First-principles data

- ordered PbS0.2Te0.8 (R-3m), (11-20) facet, 4.5 Å thick: PET-OMat-S (machine-learned potential) surface energy γ 0.15 J/m²
- Sr4SbBr5 (C2/m), (100) facet, 9.2 Å thick: sX-LDA (remark: doubtful: it includes the strain energy of another functional's geometry) surface energy γ 0.19 J/m²